Calculated properties

* Mo self-diffusion along the Σ9 (114)[1-10] symmetric tilt grain boundary in bcc Mo: PBEsol (remark: the same calculation in r2SCAN missed its lab check) vacancy formation energy of Mo 1.63 eV, formation energy of the Mo self-interstitial atom (SIA) 1.52 eV
* Mo self-diffusion along the coincidence interface of Mo(110) with TiN(001), near-coincidence 12:10 cell, rotated through 26.2°, TiN layer under -1.9% and -4.1% in-plane strain: RPBE (remark: the same calculation in r2SCAN missed its lab check; an idealized interface) vacancy formation energy of Mo 1.37 eV, formation energy of the Mo self-interstitial atom (SIA) 1.22 eV
* Mo self-diffusion along the coincidence interface of Mo(110) with Ta-terminated WC-type TaN(0001), near-coincidence 15:14 cell, rotated through 0.4°, TaN layer under 1.4% and -0.7% in-plane strain: r²SCAN (remark: this method missed its lab check; an idealized interface) vacancy formation energy of Mo 2.88 eV